Calculated properties

At the r²SCAN level, an interstitial Ni atom in fluorinated silicate glass (SiOF) containing 7% F (in charge state +1, EF = (E_VBM + E_CBM)/2, averaged over the most favourable site per cell) (remark: not checked against measurements; the glass is a bond-switching model) shows an incorporation energy with respect to bulk Ni of 2.57 eV and a solution energy relative to an isolated Ni atom of -2.02 eV.
At the harmonic transition-state theory on RPBE//rev-vdW-DF2 level, the reaction (CH3)2NNH2* → CH3N(CH2)NH2* + H* on Ru(0001) precovered with 5.9 Cl per nm² (1.02 nm² cell) (remark: may be too fast, as any rise to the separated fragments isn't counted) shows a log10 of the forward rate constant in s⁻¹ at 200 °C of 2.9, a log10 of the forward rate constant in s⁻¹ at 300 °C of 4.5 and a log10 of the forward rate constant in s⁻¹ at 400 °C of 5.6.
At the PBEsol on HSE06 geometries level, Hf at the Al position (Hf_Al) in 2H-AlN (charge 0, spin 1/2, about Cs symmetry, nucleus: Al with 4 N at 1.87 to 1.89 Å, 3.26 Å from the atom with the most spin) (remark: the isotropic part lacks core polarization) shows an isotropic ²⁷Al HFCC of 43.1 MHz and a ²⁷Al dipolar hyperfine coupling b (A∥ = a_iso + 2b) of 1.41 MHz.
At the r²SCAN+rVV10 level, a free-standing rock-salt (Fm-3m) MgO(100) slab with 7 cation layers (dopants in the middle layers: 1 Ca for Mg in a bare 3×3 cell of 79 Å²) (remark: not checked against measurements) shows a dopant-induced mean bond-vector change of cation layer 1 (counted from each surface and averaged over both faces) of 0.00 Å, a dopant-induced mean bond-vector change of cation layer 2 (counted from each surface and averaged over both faces) of 0.01 Å, a dopant-induced mean bond-vector change of cation layer 3 (counted from each surface and averaged over both faces) of 0.03 Å and a dopant-induced mean bond-vector change of cation layer 4 (counted from each surface and averaged over both faces) of 0.05 Å.
According to HSE06 on r²SCAN geometries, a Ga atom (bonded to 6 O; to 5 O without the defect; 2.66 Å from the defect) at interstitial H (charge -1; as a hydroxyl; nearest metals Ga at 2.7 Å, Ga at 2.7 Å, In at 2.8 Å, In at 2.8 Å and Ga at 3.2 Å) in amorphous In-Ga oxide (In:Ga = 3:1) (remark: such values missed their lab check; a learned potential made the glass; metals trap two of the electrons, and in HSE06 such forms are almost never as stable as charge +1; includes a lasting rearrangement of the glass) has a C_Q(⁷¹Ga) of -23.2 MHz.
At the ωB97M-V/SMD//B3LYP-D4 level, the aqueous oxidation of the Si-As bond of SiH2(OH)-AsH2 (a cluster model of arsenic-doped silicon) by H2O2 with HCl (stepwise oxidation by 1 molar preassociated etchant with 3 added explicit waters) (remark: this method missed its lab check; no saddle was found, so a constrained structure stands in for it) shows a ΔG_TS1 relative to the sum of the isolated reactants (Si–O bond making, T = 25 °C) of 49.3 kJ mol⁻¹.
At the LAK on r²SCAN geometries level, an In atom (bonded to 5 O; 3.04 Å from the defect) at an O vacancy (charge +2; the missing O was bonded to 2 In and 1 Ga; nearest metals Ga at 2.2 Å, In at 2.3 Å, In at 2.4 Å, Zn at 3.0 Å and In at 3.0 Å) in amorphous phase of In-Ga-Zn-O with 4:1:1 cation stoichiometry (remark: such values missed their lab check, which had only other elements; a learned potential made the glass; includes a lasting rearrangement of the glass) shows a quadrupole coupling constant C_Q of ¹¹⁵In of 235 MHz.
According to r²SCAN+rVV10 on r²SCAN geometries, an extra La atom in amorphous HfSiO4 (mean over cells' lowest sites) (remark: not checked against measurements; a learned potential made the glass; charge or spin leaves the guest in some cells; a charge between them is left out, as it didn't stay on the guest) has a trap level Et − Ev (+3/+1) of 3.32 eV.
At the transition-state theory on r²SCAN+rVV10 level, one Xe atom in TiSi2O6 in non-crystalline form (at one cell's bottleneck, in a ring of 2 Ti, 5 Si and 7 O atoms, centred 1.53 Å from the nearest atom of the undisturbed glass, closest contact Xe to Ti 2.74 Å) (remark: not checked against measurements; a learned potential made the glass; bonds of the glass change; uncertain by an order of magnitude or more; a real film may be far more permeable) shows a log₁₀ gas permeability in mol·m/(m²·s·Pa), that cell, dilute limit, 25 °C of -58.8, a log₁₀ gas permeability in mol·m/(m²·s·Pa), that cell, dilute limit, 200 °C of -42.5, a log₁₀ gas permeability in mol·m/(m²·s·Pa), that cell, dilute limit, 400 °C of -34.2 and a log₁₀ gas permeability in mol·m/(m²·s·Pa), that cell, dilute limit, 900 °C of -25.8.
According to r²SCAN, Nb-site Sb in amorphous Ni60Nb40 (average over sites) (remark: a learned potential made the glass) has a Bader charge of Sb of -0.33 e, a Bader atomic volume of Sb of 20.4 Å^3, a μ(Sb) of 0 μ_B and a first-neighbour distance of the Sb atom of 2.62 Å.
At the harmonic transition-state theory on rev-vdW-DF2 level, the reaction Ir(cyclo[CH2CH2CHCHCH2CHCHCH])* → Ir* + cyclo[CH2CH2CHCHCH2CHCHCH]* on Ir(100) (remark: this method missed its lab check on barriers; DFT didn't follow the whole path) shows a log10 of the forward rate constant in s⁻¹ at 200 °C of 1.5, a log10 of the forward rate constant in s⁻¹ at 300 °C of 3.4, a log10 of the forward rate constant in s⁻¹ at 400 °C of 4.7 and a log10(k_rev/s⁻¹) at 300 °C, per site at unit coverages of 2.6.
According to HSE06 on r²SCAN geometries, an Cs atom dissolved interstitially in amorphous Si2N2O (in charge state +1, EF = (E_VBM + E_CBM)/2, averaged over the most favourable site per cell) (remark: not checked against measurements; a learned potential made the glass; the guest binds to a flaw of the glass in some cells; the glass settled further in some cells) has a solution energy relative to an isolated Cs atom of -1.36 eV.